r2SCAN gives carbon (C) in Fd-3m (under [110] uniaxial tensile stress) a transverse strain (along [001], at 15% tensile strain) of -1.4 % and a transverse strain (along [001], at 17.5% tensile strain) of -1.6 %.
CCSD(T)//ωB97X-D3(BJ) gives the gas-phase DEA reaction SnI2 + e⁻ → SnI + I⁻ (remark: not checked against measurements) a thermochemical threshold energy at 0 K of -0.38 eV.